DFT results

crystal  space group  method  remark  E_form [eV per atom]
MgRb₂CsBr₅  Immm, #71  HSE  -  -1.87
HfZrPd12In2  I4/mmm  r2SCAN+SOC  doubtful: it includes the strain energy of another functional's geometry  -0.72
ordered SrAl₀.₇₅In₀.₂₅  Pm, #6  PET-OMat-S (machine-learned potential)  -  -0.20
SnFe₃  Fm3̄m, #225  MACE-MPA-0 (machine-learned potential)  -  0.09